Computed values

1. orthorhombic Nb2Pt3 (Immm, #71), (001) surface plane, 14.2 Å thick film: PBEsol electronic DOS in a window of about ±0.2 eV centered on the Fermi energy 1.089 states/eV per atom
2. RbZn2BO3Br2 (R32), neutral B vacancy, 36-atom cell, from the pure elements: PET-OMat-S (machine-learned potential) defect formation enthalpy ΔHf 10.8 eV
3. RuFeIr3, (001)-cut slab, roughly 10 angstroms thick, using the ordered phase's crystallographic axes, outermost iridium atoms replaced by palladium: PBEsol+DMFT largest paramagnetic-state d-shell local moment at long times 1.165 Bohr magnetons, largest unscreened (instantaneous) d-shell local moment 2.156 Bohr magnetons, quasi-particle mass in units of the bare band mass 1.620
4. rhombohedral ScTi3Ni8 (R3m, #160): r²SCAN formation enthalpy -0.4 eV/atom
5. Bi2In2Sb2Te9, sheet: PBEsol E_vac − E_CBM 4.7 eV
6. tetragonal CoSn2 (I4/mcm, #140), Sb_Sn, 25% Sb substitution: PBEsol+DMFT largest paramagnetic-state d-shell local moment at long times 0.176 Bohr magnetons, largest unscreened (instantaneous) d-shell local moment 1.380 Bohr magnetons
7. trigonal CdZn2S2Te (P3m1, #156), (11-20) surface plane, 8.1 Å thick film: r2SCAN+D3(BJ) ionization potential (IP) 5.7 eV
8. rhombohedral Ta6Nb (R-3, #148), (10-11) surface plane, 8.2 Å thick film: SCAN+rVV10 electronic DOS in a window of about ±0.2 eV centered on the Fermi energy 1.232 states/eV per atom